Calculated properties

r2SCAN+U+rVV10 predicts that MoO2 (R3m) (at 300 K) has a median MFP of heat-carrying phonons of 140 nm, a median v_g of heat-carrying phonons of 4.9 km/s and a thermal-conductivity-weighted median phonon lifetime of 23 ps.

r2SCAN+rVV10 predicts that Rb₂CeSc₂S₆ (C2/m) (temperature: 300 K) has a median MFP of heat-carrying phonons of 15 nm, a median v_g of heat-carrying phonons of 2.2 km/s and a thermal-conductivity-weighted median phonon lifetime of 7.6 ps.